Formula & Case & Functional & Remark & C_Q(⁶⁷Zn) [MHz] \\
\hline
amorphous phase of InGaZnO4 (270 K/ps quench) & Zn atom (bonded to 5 O at 1.98 to 2.33 Å), non-defective cell, melt-quench realization 6 & r2SCAN with semicore states & such values missed their lab check; a learned potential made the glass & 35.0 \\